| Formula | System | Method | Remark | Result |
|---|---|---|---|---|
| dimerized Ge(100)-(2×1), θ(H) = 1 ML, one H on every dimer atom | reaction Ge-H* + AlMe2(OiPr) → Ge-Me* + AlHMe(OiPr) (ligand's swap with surface hydrogen), A = 1.28 nm² per surface cell | rev-vdW-DF2//r2SCAN+rVV10 | not checked against measurements | activation barrier relative to the adsorbed state 1.06 eV; apparent barrier referenced to separated reactants 0.52 eV; reverse activation energy from the adsorbed products 0.84 eV; overall energy barrier including desorption (largest rise from any state to a later one) 1.06 eV |
| α-cristobalite SiO2(101) with 4.9 single silanols per nm² | reaction O-SbCl2* + H2O → O-SbCl(OH)* + HCl (co-reactant's ligand exchange; following O-H* + SbCl3 → O-SbCl2* + HCl; the grafted Sb is bonded to one O of the surface), 1.63 nm² cell | ωB97M-V//r2SCAN+rVV10 | r2SCAN+rVV10 missed its lab check on barriers; a barrierless path may exist; the products lie above the transition state; the saddle covers only part of the step | activation barrier relative to the adsorbed state 0.75 eV; apparent barrier referenced to separated reactants 0.05 eV; overall energy barrier including desorption (largest rise from any state to a later one) 1.15 eV |
| (2×1) Si(100) with one hydrogen atom chemisorbed on each atom of the surface dimers | etch step H2O2(g) → H2O (near the surface, with no covalent bond to it) + O (on the site's neighbour Si and a further Si), with the surface's Si-Si and P-Si parted (the first reaction of H2O2 near the Si-Si back bond of (*Si)2(*SiH)SiH; doped with P; P in place of a subsurface Si, two bonds from the site), simulation cell of 1.18 nm² | HSE06-D3(BJ)//r2SCAN+rVV10 | r2SCAN+rVV10 missed its lab check on barriers; a state is metallic, and so sensitive to the k-mesh; another bond may react more easily; for very heavy doping, and the dopant's effect is uncertain by about 0.1 eV; its electronic state is in doubt | activation barrier relative to the adsorbed reactants 0.53 eV; ΔE‡ measured from the separated reactants 0.26 eV; backward activation energy Ea,b 4.02 eV; overall reaction barrier, taken as the greatest climb from any state to one after it 0.53 eV |
| otherwise H-terminated 4H-SiC(0001) with bilayer steps | reaction H(g) + NH2* → NH* + H2(g) (abstraction by a radical) at a surface C atom at a step's edge, H on an adjacent C, 2.62 nm² surface cell | RPBE//r2SCAN+rVV10 | r2SCAN+rVV10 missed its lab check on barriers | activation barrier relative to the adsorbed state 0.04 eV; apparent barrier referenced to separated reactants 0.05 eV; reverse activation energy from the adsorbed products 0.78 eV; overall energy barrier including desorption (largest rise from any state to a later one) 0.05 eV |
| bare GaP(110) | etch step *PH + HF(g) → F (on 1 Ga) + *PH-H (HF splitting its H-F bond; once the site has reacted with 1 HF), 1.25 nm² cell | rev-vdW-DF2//r2SCAN+rVV10 | not checked against measurements; a higher saddle may lie on the way | activation barrier relative to the adsorbed state 1.23 eV; energy of the TS referenced to the separated reactants 0.31 eV; activation barrier in the reverse direction 0.25 eV |
| hydroxylated (0001) surface of α-Al₂O₃ with a bridging OH density of 15.3 nm⁻² | reaction O-Co(C5H5)* + H2O → O-Co(OH)* + CpH (co-reactant's ligand exchange; following O-H* + CoCp2 → O-Co(C5H5)* + CpH; the grafted Co is bonded to one O and two OH of the surface), A = 1.37 nm² per surface cell | r2SCAN+rVV10 | this method missed its lab check on barriers; a higher saddle may lie on the way; the reference surface isn't in its lowest form; the reference surface relaxed to a lower form; the surface rearranged as it relaxed | activation barrier relative to the adsorbed state 1.19 eV; apparent barrier referenced to separated reactants 0.49 eV; reverse activation energy from the adsorbed products 0.26 eV; overall energy barrier including desorption (largest rise from any state to a later one) 1.62 eV |
| amorphous Si₃N₄ surface terminated with 4.3 NH₂ and 4.3 NH per nm² | etch step (*N)3Si(OH) + H2O(g) → (*N)2Si(OH)2 + *NH (H2O breaking the Si-N back bond), site: Si, initial bonds: O 1.65 Å, N 1.73 Å, N 1.78 Å, N 1.79 Å, bond broken: 1.79 Å, cell area: 1.16 nm² | HSE06-D3(BJ)//r2SCAN+rVV10 | r2SCAN+rVV10 missed its lab check on barriers; its edge-sharing tetrahedra may be unusually reactive; one patch of a glass that a learned potential made; one site of one small amorphous model; the surface is metastable, as it has a lower form | activation barrier relative to the adsorbed reactants 1.11 eV; ΔE‡ measured from the separated reactants 0.30 eV; backward activation energy Ea,b 1.91 eV |
| otherwise clean GaAs(110) | reaction SiH3* → SiH2* + H* (decomposition of an adsorbed fragment; the group's H moves to a surface Ga atom that is two bonds from its site, and its Si atom bonds to a surface As atom that is three or more bonds from its site) at two bonded surface atoms (Ga-SiH3 and As-H), 1.35 nm² cell | r2SCAN+rVV10 | this method missed its lab check on barriers | forward activation energy 1.05 eV; ΔE‡_rev 0.86 eV |
| (001)-(2×1) surface of Si, clean away from the reaction site | reaction F* + H* → HF(g) (recombinative desorption) at facing atoms of two dimer rows (Si-F and Ge-H), A = 2.36 nm² per surface cell | HSE06-D3(BJ)//r2SCAN+rVV10 | r2SCAN+rVV10 missed its lab check on barriers; a bare dimer is flat rather than buckled in some state; a spin crossing wasn't calculated; a state with two lone dangling bonds may have a lower, spin-polarized form | forward activation energy 3.00 eV; reverse activation energy from the adsorbed products 0.60 eV |
| bare TiN(100) | reaction Zr(NMe2)4 → Zr(NMe2)3* + NMe2* (dissociative adsorption), 1.16 nm² cell | rev-vdW-DF2//r2SCAN+rVV10 | r2SCAN+rVV10 missed its lab check on barriers; crowded by its periodic images; its electronic state is in doubt | activation barrier relative to the adsorbed state 1.10 eV; apparent barrier referenced to separated reactants -1.57 eV; ΔE‡_rev 0.61 eV; effective energy barrier (largest climb from any state to any later state on the path) 1.10 eV |
| MgF₂(110) surface | ligand transfer F* + Ga(NMe2)3 → NMe2* + GaF(NMe2)2, which hands NMe2 to a top Mg atom (originally bonded to 5 F), surface area of 1.58 nm² per cell | rev-vdW-DF2//r2SCAN+rVV10 | r2SCAN+rVV10 missed its lab check on barriers; a higher saddle may lie on the way; a lower path may exist | activation barrier relative to the adsorbed state 1.82 eV; energy of the TS referenced to the separated reactants -0.04 eV; reverse activation energy from the adsorbed products 0.09 eV; overall barrier including desorption (largest rise from any state to a later one) 3.60 eV |
| amorphous HfF₄ model | ligand transfer F* + Zn(CH3)2 → CH3* + ZnF(CH3), which hands CH3 to a top Hf atom (originally bonded to 6 F), surface area of 1.39 nm² per cell | r2SCAN+rVV10 | this method missed its lab check on barriers; one site of one small amorphous model | reaction barrier with respect to the path's starting point 0.10 eV; energy of the TS referenced to the separated reactants -0.52 eV; reverse barrier (from the adsorbed state) 0.19 eV; overall barrier including desorption (largest rise from any state to a later one) 1.92 eV |
| wurtzite-phase ZnO(0001) ALD starting surface with 5.6 bridging hydroxyls (OH) per nm² | reaction O-ZnMe* + H2O → O-Zn(OH)* + CH4 (co-reactant's ligand exchange; following O-H* + ZnMe2 → O-ZnMe* + CH4; the grafted Zn is bonded to one O and one OH of the surface), A = 1.08 nm² per surface cell | RPBE//r2SCAN+rVV10 | r2SCAN+rVV10 missed its lab check on barriers; a lower path may exist; the barrier may be largely the molecule's release from another site; the polar slab has an unscreened field | activation barrier relative to the adsorbed state 1.43 eV; apparent barrier referenced to separated reactants 0.84 eV; reverse activation energy from the adsorbed products 1.20 eV |
| bare a-InGaZnO₄ | etch step (*Br)(*O)2ZnBr → the surface without it + ZnBr2(g) (ZnBr2 leaving; once the site has reacted with 2 HBr), at the Zn that starts bonded to O at 1.92, O at 2.03, Br at 2.33 and Br at 2.63 Å, whose 1.92 Å bond breaks, whose 2.03 Å bond breaks, 1.16 nm² cell | RPBE//r2SCAN+rVV10 | not checked against measurements; a higher saddle may lie on the way; it's only for a move to another site; one patch of a glass that a learned potential made; other bonds change too; the saddle covers only part of the step; the saddle may be that of another motion | reaction barrier height 0.60 eV; reverse activation energy relative to the adsorbed products 0.71 eV; overall energy barrier (largest increase from any state to a subsequent one, including desorption) 0.60 eV |
| bare monoclinic ZrO2(001) | etch step *OH + *OH → *O + H2O(g) (H2O forming from OH and a neighbouring OH; once the site has reacted with 2 HF), 1.07 nm² cell | r2SCAN+rVV10 | not checked against measurements; the initial surface may have a lower form; the surface is metastable, as it has a lower form | reaction barrier height 1.04 eV; reverse activation energy relative to the adsorbed products 0.05 eV |
| diamond(111) with every top-layer C capped by a single H | etch step (*C)3CH + Br(g) → (*C)3C• + HBr(g) (Br• taking H), surface area of 0.88 nm² per cell | HSE06-D3(BJ)//r2SCAN+rVV10 | this method missed its lab check on barriers; its electronic state is in doubt; no saddle was found; semilocal DFT tends to lower or remove radicals' barriers; the gas has taken charge in one state, which semilocal DFT tends to put too low | activation barrier relative to the adsorbed state 1.16 eV |
| amorphous-phase La₂Si₂O₇ | reaction Si-O + HBr → Si-Br + H-O of one molecule with one Si-O bond, for one 1.66 Å Si–O bond chosen for its low-energy transition state, attacked Si coordinated by 4 O, leaving O by 2 Si, Si–O–Si angle 123° | PBE0-D3(BJ) on r2SCAN+rVV10 geometries | barely checked against measurements; a learned potential made the glass; other bonds change too; probably about 0.2 eV too low, to judge by coupled cluster on molecules; the search is unsure in glasses with a metal; the highest of 2 saddles; the molecule is no longer intact at the start | activation barrier ΔE‡ referenced to the molecule's most stable precursor state at the bond 0.41 eV |
| hydroxylated β-Ga2O3(010), with 5.8 terminal OH and 5.8 bridging OH per nm² | reaction O-H* + Sn(NMe2)4 → O-Sn(NMe2)3* + HNMe2 (first ligand exchange), 1.37 nm² cell | RPBE//r2SCAN+rVV10 | r2SCAN+rVV10 missed its lab check on barriers; a lower path may exist | energy barrier relative to the adsorbed reactants -0.20 eV; E(TS) − E(separated reactants) 1.00 eV; reverse activation energy relative to the adsorbed products 0.33 eV |